Computed values

formula & space group & case & theory & remark & ν_anh(0→1) of the uncoupled mode [cm-1] & anharmonic first-overtone frequency [cm-1] & ν_anh(0→1) with D replacing both H [cm-1] & hydrogen-to-deuterium ratio of anharmonic vibrational wavenumbers & percentage change in wavenumber from harmonic to anharmonic [%] \\
\hline
ordered Hf0.5Zr0.5O2 & Pc, #7 & interstitial hydrogen atom paired with an interstitial hydrogen atom (H_i–H_i), polar orthorhombic phase, Hf and Zr in alternate (001) planes, charge 0, C1 symmetry, local vibrational mode: the highest of 4, mainly a stretch of H-H & r2SCAN meta-GGA & the neighbours' giving way would lower it by roughly 1% & 3941 & 7632 & 2840 & 1.388 & -5.9 \\